{"formula": "sinoite (disilicon dinitride oxide)", "case": "Mn substitutional on Si, charge +1, spin 1, about C1 symmetry", "xc": "PBEsol on HSE06 geometries", "total spin population on the Mn atoms [electrons]": 1.64, "total spin population on the N atoms [electrons]": 0.23, "total spin population on the O atoms [electrons]": 0.06, "total spin population on the Si atoms [electrons]": 0.08}